Computed values

With r2SCAN meta-GGA, we obtain for Pd$_{12}$Mn$_3$Ge (P4/mmm) a nearest neighbours (Pd–Ge) of 2.74 Å, a nearest neighbours (Pd–Pd) of 2.74 Å and a nearest neighbours (Mn–Pd) of 2.76 Å.
Calculations on AlKGeO$_4$ (P6$_3$) with r2SCAN meta-GGA yield a nearest neighbours (Al–O) of 1.73 Å, a nearest neighbours (Ge–O) of 1.73 Å and a nearest neighbours (K–O) of 2.95 Å.
Calculations on MgY$_2$Ca (P4mm) with r2SCAN meta-GGA yield a nearest neighbours (Y–Mg) of 3.35 Å, a nearest neighbours (Ca–Mg) of 3.45 Å and a nearest neighbours (Y–Y) of 3.55 Å.
Calculations on Pd8Ga2S (C2/m) with r2SCAN meta-GGA yield a nearest neighbours (Pd–S) of 2.38 Å and a nearest neighbours (Pd–Ga) of 2.45 Å.
With r2SCAN+rVV10, we obtain for RbAu2PS4 (I222) a nearest neighbours (P–S) of 2.07 Å, a nearest neighbours (Au–S) of 2.32 Å and a nearest neighbours (Rb–S) of 3.44 Å.
With r2SCAN+rVV10, we obtain for TcK$_2$CsBr$_8$ (P2/m) a nearest neighbours (Tc–Br) of 2.52 Å, a nearest neighbours (Br–Br) of 2.95 Å, a nearest neighbours (K–Br) of 3.21 Å and a nearest neighbours (Cs–Br) of 3.77 Å.
Calculations on Sr2Ti2SbAsOF2 (I4mm) with r2SCAN meta-GGA yield a nearest neighbours (Ti–O) of 2.04 Å, a nearest neighbours (Sr–F) of 2.46 Å, a nearest neighbours (Ti–As) of 2.70 Å and a nearest neighbours (Ti–Sb) of 2.88 Å.
Calculations on AgAl$_2$O$_7$B$_2$ (C2) with r2SCAN meta-GGA yield a nearest neighbours (B–O) of 1.35 Å, a nearest neighbours (Al–O) of 1.68 Å and a nearest neighbours (Ag–O) of 2.18 Å.
Calculations on Cr$_2$NiSrO$_8$ (R$\bar{3}$) with r2SCAN+U yield a nearest neighbours (Cr–O) of 1.64 Å, a nearest neighbours (Ni–O) of 2.04 Å and a nearest neighbours (Sr–O) of 2.85 Å.
With r2SCAN meta-GGA, we obtain for NiNb$_6$As$_2$ (P$\bar{6}$2m) a nearest neighbours (Nb–Ni) of 2.47 Å and a nearest neighbours (Nb–As) of 2.68 Å.
With r2SCAN meta-GGA, we obtain for Ga$_5$Rh$_2$Mg (Immm) a nearest neighbours (Rh–Ga) of 2.48 Å and a nearest neighbours (Mg–Rh) of 2.86 Å.
With r2SCAN meta-GGA, we obtain for Pd$_6$Si$_5$ (P2$_1$/m) a nearest neighbours (Pd–Si) of 2.34 Å.
With r2SCAN+rVV10, we obtain for Bi$_8$PdBa$_4$ (Pmm2) a nearest neighbours (Pd–Bi) of 2.71 Å, a nearest neighbours (Bi–Bi) of 3.12 Å and a nearest neighbours (Ba–Bi) of 3.56 Å.
Calculations on Ga$_3$Cu$_{12}$Mn (P4/mmm) with r2SCAN meta-GGA yield a nearest neighbours (Cu–Cu) of 2.56 Å, a nearest neighbours (Cu–Ga) of 2.56 Å and a nearest neighbours (Mn–Cu) of 2.59 Å.
With r2SCAN meta-GGA, we obtain for Al$_3$Au$_6$Cu (P2$_1$/m) a nearest neighbours (Au–Al) of 2.54 Å and a nearest neighbours (Cu–Au) of 2.60 Å.
With r2SCAN meta-GGA, we obtain for Au$_2$Y$_3$Si$_3$ (Cmcm) a nearest neighbours (Si–Si) of 2.42 Å, a nearest neighbours (Au–Si) of 2.54 Å and a nearest neighbours (Y–Si) of 2.98 Å.